Computed values

hcp Ru (space group #194), uniaxial strain ∥ [0001]: -1.5%; r2SCAN meta-GGA; average transverse strain 0.389 %
gamma-CuTi-type TiAg, uniaxial strain ∥ [110]: +1.6%; r2SCAN meta-GGA; average transverse strain -0.628 %
B11 TiAu (space group #129), uniaxial strain ∥ [001]: +2.4%; r2SCAN meta-GGA; average transverse strain -0.891 %
CsAcF4 (space group #123), uniaxial strain ∥ [001]: +3%; r2SCAN meta-GGA; average transverse strain -0.598 %